Compound & Symmetry & Theory & CBM effective mass [m0] \\
\hline
Hf2Nb5VS12 & P1, triclinic & r²SCAN & 0.64 \\
CsKS & R-3m, rhombohedral & TASK & 0.43 \\
KAgAlGaS4 & I-4, tetragonal & r²SCAN & 0.27 \\
HfZr2S5Se & P3m1 & mBEEF & 0.71 \\
LiAgZnSiSe3Te & P1 & r²SCAN & 0.20 \\
Si3Ge2Sn & I-4m2, tetragonal & r²SCAN & 0.28 \\
LuCuO2 & P6_3/mmc, hexagonal & MS0 & 0.66 \\
Cs2TeCl4I2 & I4/mmm & GGA-PBEsol & 0.36 \\